Calculated properties

tetragonal Cu2CdSnSe4 (I-42m) / LDA / bulk modulus 69 GPa
Nd3SbO7 (Cmcm) / r2SCAN / bulk modulus 142 GPa
ScZrSn (P63/mmc) / r2SCAN / bulk modulus 96 GPa
In3SbTe2 (Immm) / r2SCAN+rVV10 / bulk modulus 53 GPa
BaSrAs3 (Pnna) / r2SCAN+rVV10 / bulk modulus 42 GPa
tetragonal Cr9CoB6 (I4/m) / r2SCAN / bulk modulus 206 GPa
Mg36MnIr17 (P4/mmm) / r2SCAN / bulk modulus 79 GPa
B32 LiZn / r2SCAN / bulk modulus 48 GPa